Calculated properties

Compound  Space group  Case  Functional  V/N [Å³/atom]
Ga2AlN3  P3m1  -  MS-PBEl  11.2
NiTa  P4/nmm  -  PBEsol  14.1
CsTe  Pbam  -  r2SCAN  45.9
hexagonal LuCaNaH6  P-6  -1.5% biaxial strain parallel to (0001)  r2SCAN  10.5